Computed values

Within r2SCAN+rVV10//rev-vdW-DF2, the reaction Ir(acac)(CO)2* + O* → Ir(CO)2* + CH3C(O)2CHC(CH3)O* on Ir(111) precovered with 5.0 O per nm² (1.61 nm² cell, acac: acetylacetonate) (remark: the same calculation in rev-vdW-DF2 missed its lab check on clean surfaces' barriers; the barrier may be too high, as the path starts above the reactants' lowest state; only an estimate, as no saddle converged) is found to have an Ea relative to separately adsorbed reactants of 1.85 eV.